When MgZn2O3 (Cc) (-4.5% uniaxial strain along [001], other dimensions held) is calculated with rigid-ion Morse (force field), the strain energy is 13.55 meV atom⁻¹ and the σ_uniaxial (tensile > 0) is -8.318 GPa.

We ran PET-OMAD-S (machine-learned potential) on HfO2 (C2/m) (+1.6% biaxial strain in the (100) plane) and found that its strain energy is 6.258 meV atom⁻¹ and its average in-plane normal stress (+ tensile, − compressive) is 4.350 GPa.

We ran Stillinger-Weber (force field) on ordered Hg0.75Zn0.25Te (P-4m2) (biaxial ε∥ = +1.2%, (001) plane) and found that its strain energy is 1.586 meV atom⁻¹ and its average in-plane normal stress (+ tensile, − compressive) is 0.651 GPa.

We ran PET-MAD-S 1.6 (machine-learned potential) on Sr2TiNbO6 (P4/mmm) (+0.8% biaxial strain in the (100) plane) and found that its strain energy is 1.763 meV atom⁻¹ and its average in-plane normal stress (+ tensile, − compressive) is 2.708 GPa.